Calculated properties

| Compound | Space group | Case | Method | Remark | Result |
|---|---|---|---|---|---|
| ScRhCuAl(110) | F-43m | 13.1 Å thick film | hybrid DFT (HSE06) | - | density of states within about 0.2 eV of the Fermi energy 0.474 states/eV per atom |
| Zr2PdAl | P4/mmm | - | r²SCAN+D3(BJ) | - | density of states within about 0.2 eV of the Fermi energy 0.650 states/eV per atom |
| Zr3Ti2Ag(101) | P4/mmm | 11.9 Å thick film | DFT (r2SCAN) | - | density of states within about 0.2 eV of the Fermi energy 1.013 states/eV per atom |
| VWSn | I4/mmm | - | DFT-PBEsol | - | density of states within about 0.2 eV of the Fermi energy 0.952 states/eV per atom |
| Pt3Pd2Cu | P-3m1 | - | DFT-PBEsol | - | density of states within about 0.2 eV of the Fermi energy 1.510 states/eV per atom |
| RuRhPt2Al4(110) | P4mm | 10.9 Å thick film | DFT-PBEsol | - | density of states within about 0.2 eV of the Fermi energy 0.341 states/eV per atom |
| SrNi2Si | Pmmn | (100) surface, 7.9 Å film | DFT (LDA) | doubtful | density of states within about 0.2 eV of the Fermi energy 0.539 states/eV per atom |
| WRh4Pt4 | I4/mmm | - | DFT (r2SCAN) | - | density of states within about 0.2 eV of the Fermi energy 0.922 states/eV per atom |
| TaRuCoZn(110) | F-43m | 12.7 Å thick film | BLYP | - | density of states within about 0.2 eV of the Fermi energy 0.542 states/eV per atom |
| Mg2TaPt3(110) | P4/mmm | 8.1 Å thick film | DFT (LDA) | - | density of states within about 0.2 eV of the Fermi energy 0.583 states/eV per atom |
| CoNi2InSb | P-6m2 | - | optB88-vdW | - | density of states within about 0.2 eV of the Fermi energy 0.933 states/eV per atom |
| Cu3Si (tricopper silicide) | Pm-3m | (111) surface, 8.3 Å thick film | DFT-PBEsol | - | density of states within about 0.2 eV of the Fermi energy 0.346 states/eV per atom |
| Hf2VPt(110) | P4/mmm | 6.9 Å thick film | DFT-PBEsol | doubtful | density of states within about 0.2 eV of the Fermi energy 1.236 states/eV per atom; spin polarisation in the vicinity of the Fermi level 2.36 %; maximum local spin moment 1.750 Bohr magnetons |
| Sc3S2(0001) | R-3c | 8.8 Å thick film | r²SCAN+D3(BJ) | - | density of states within about 0.2 eV of the Fermi energy 1.059 states/eV per atom |
| Ti2O3 (dititanium trioxide) | - | (11-20) film, ~8 Å thick | DFT-PBEsol | - | density of states within about 0.2 eV of the Fermi energy 0.429 states/eV per atom |
| GeSi3C | R-3m | (11-20) surface, 3.6 Å film | DFT (r2SCAN) | doubtful | density of states within about 0.2 eV of the Fermi energy 0.458 states/eV per atom |